Simulation summary

formula; symmetry; system; method; remark; result
hexagonal boron nitride; -; +2.25% shear strain between [11-20] and [1-100]; rev-vdW-DF2; doubtful; hole mass (harmonic mean over directions) 0.957 m_e
β-quartz germanium dioxide; -; -; DFT-PBEsol; doubtful; hole mass (harmonic mean over directions) 3.478 m_e
TaVMoO8; Cm; +2% uniaxial strain along [001], other dimensions held; DFT-PBEsol; -; "hole mass (harmonic mean over directions) 2.373 m_e; energy relative to the unstrained cell 2.544 meV/atom; uniaxial stress, positive in tension 2.848 GPa"
GeC5; P3m1; +2.4% biaxial strain in the (0001) plane, other dimensions held; DFT-PBEsol; -; "hole mass (harmonic mean over directions) 0.443 m_e; energy relative to the unstrained cell 18.72 meV/atom; mean in-plane stress, positive in tension 15.75 GPa"
Al2Sc3N5; R-3m; -; DFT-PBE; -; hole mass (harmonic mean over directions) 0.447 m_e
Al2ScInN4; P3m1; +1% biaxial strain in the (10-10) plane; DFT-PBE; -; "hole mass (harmonic mean over directions) 0.804 m_e; energy relative to the unstrained cell 2.123 meV/atom; mean in-plane stress, positive in tension 2.737 GPa"
θ-Al2O3; C2/m; +4.5% shear strain between [010] and [100]; DFT-PBEsol; -; hole mass (harmonic mean over directions) 4.029 m_e
CdK4P2; R-3m; -; DFT-PBE; -; hole mass (harmonic mean over directions) 2.251 m_e
ZrSi3O8; Fmm2; -; DFT-PBEsol; doubtful; hole mass (harmonic mean over directions) 1.984 m_e
Ag3PO3; R3c; -; PBE+D3; -; hole mass (harmonic mean over directions) 0.634 m_e
In2GaAlP4; R3m; -; vdW-DF2; -; hole mass (harmonic mean over directions) 0.191 m_e
SnSi9; I-4m2; -; LAK; -; hole mass (harmonic mean over directions) 0.233 m_e
SnSi4C5; Imm2; -; MS2; -; hole mass (harmonic mean over directions) 0.592 m_e
Ta2ScLuSe8; Cm; -; DFT-PBE; -; hole mass (harmonic mean over directions) 0.514 m_e
SnGe2N4; Imma; -2% biaxial strain in the (001) plane; DFT (LDA); doubtful; hole mass (harmonic mean over directions) 1.116 m_e
ZnCd2F6; Immm; at 6 GPa; DFT-PBEsol; doubtful; hole mass (harmonic mean over directions) 3.349 m_e